First-principles data

Ru(EtCp)2 adsorbed on GaN(0001), with OH on three in four of the top Ga atoms and H2O on the rest, adsorbed as the whole molecule, 0.95 per square nanometre by r2SCAN+rVV10 (remark: the slab has an unscreened polarization field; the surface is metastable, as it has a lower form) -> closest nonbonded contact between adsorbate C and surface H 2.33 angstrom